Crystal; Space group; Theory; Volume [Å³ per atom]
tetragonal Bi4MnScCa2; P-4m2; DFT-PBEsol; 27.6
B1 indium monoselenide; -; SevenNet-l3i5 (machine-learned potential); 26.1